Simulation summary

formula & case & method & calculated energy gap [eV] \\
\hline
SnSSe & 2D sheet, on the lattice of PtSSe & HSE06 & 1.5 \\